## θ-TaN(0001), with a full layer of NH in the places of the next N, band of the antisymmetric Ta-N stretch of NH bonded to three Ta (the lower in wavenumber of 2 such; 17 modes per cell), 0.9 nm² cell
r²SCAN+rVV10 results
remark: such values missed their lab check in r2SCAN+rVV10; an idealized termination; less sure, as it couples to atoms that were held
ω$_{harm}$ (intensity-weighted mean): 448 1/cm
harmonic band position after H → D exchange: 395 1/cm

## α-cristobalite SiO$_2$(101) with single silanols (one OH per surface Si) at 4.9 per nm², reaction O-ZnMe* + H → O-Zn* + CH4 (ligand's removal by a hydrogen atom; following O-H* + ZnMe2 → O-ZnMe* + CH4; the grafted Zn is bonded to one O of the surface), 1.63 nm² cell
transition-state theory on rev-vdW-DF2//r²SCAN+rVV10 results
remark: not checked against measurements
base-10 logarithm of the per-site rate (s⁻¹, per free site) of barrier crossing from the gas at 1 Torr and 100 °C: 1.0
base-10 logarithm of the per-site rate (s⁻¹, per free site) of barrier crossing from the gas at 1 Torr and 200 °C: 1.9
base-10 logarithm of the per-site rate (s⁻¹, per free site) of barrier crossing from the gas at 1 Torr and 300 °C: 2.4
base-10 logarithm of the per-site rate (s⁻¹, per free site) of barrier crossing from the gas at 1 Torr and 400 °C: 2.8

## zinc-blende Si$_{0.5}$Ge$_{0.5}$, vacancy–phosphorus defect pair (V$_\text{Si}$–P$_\text{Si}$), an ordered alloy, net spin 2 μB at charge -1 and 1 μB at charge -2
HISS results
remark: the same atoms are lower as another defect; the spin is unsure; from an extrapolated curve; such barriers missed their lab check, and real ones can be far lower
classical barrier for electron capture at charge state -1 (configuration-coordinate diagram): 0.00 eV
classical hole capture barrier at charge -2 from the configuration coordinate diagram: 1.36 eV

## Zn$_2$SnO$_4$ (P$_{4122}$) with Cl at 1.56% of the O positions and a dopant density of 7.7×10^20 cm^-3, periodic array of neutral dopants, site beside 3 Zn and 1 Sn, at the undoped r2SCAN lattice, no spin-orbit coupling
LAK on r²SCAN geometries results
remark: not checked against measurements
E$_F$ − E$_C$: 0.938 eV